- Rh* on Rh(111) in the presence of 11.9 preadsorbed Zn* per nm², lateral cell area: 1.01 nm²: rev-vdW-DF2 shortest bond from adsorbate Rh to surface Zn 2.55 Å, shortest bond from adsorbate Rh to surface Rh 2.65 Å